At the rev-vdW-DF2 level, a 2D sheet of CrPSe4 in C2/m (1 layer) shows an IP of 5.38 eV.
At the GGA-PBEsol level, the (101) surface of RuNiSi4 in P4/mmm (6.3 Å film) shows a D(E) averaged from about 0.2 eV below to about 0.2 eV above E_F of 0.419 states/eV per atom.
At the GGA-PBE level, a (010)-oriented orthorhombic zinc germanium nitride surface in Pna2_1 (9.6 Å film) shows an IP of 5.98 eV.
At the PET-OMat-S (machine-learned potential) level, the (001) surface of CaBi2 in Cmcm (4.5 Å film) shows a surface energy σ of 0.42 J/m2.
According to r²SCAN, Zr3C2 in R-3c has a calculated band gap of 0.00 eV.
At the PET-OMat-S (machine-learned potential) level, the (010) surface of GeSiO4 in Cmmm (15.3 Å film) shows a surface energy σ of 0.92 J/m2.
At the PBE0@PBE level, a (010)-oriented InGa2AlP4 surface in Cm (4.0 Å film) shows a calculated band gap of 3.41 eV.
As measured, bulk TiO2 (rutile, P42/mnm) has a band gap of 3.0 eV (bulk). At the GGA-PBE level, a (100)-oriented rutile titanium dioxide surface in P4_2/mnm (7.0 Å film) shows a calculated band gap of 2.08 eV.